Simulation summary

[GGA-PBEsol] monoclinic Eu₃Sn₂Se₂Te₃ [C2/m, monoclinic], on the lattice of Cd3Sn2Se2Te3: spin polarisation of the electronic states near the Fermi level = 97.22 %, largest on-site spin moment = 6.774 μB
[BLYP] tetragonal calcium rhodium cobalt phosphide CaRhCoP₂ [I4̄m2, tetragonal], +1.5% biaxial strain in the (100) plane, other dimensions held: spin polarisation of the electronic states near the Fermi level = 19.38 %, largest on-site spin moment = 0.558 μB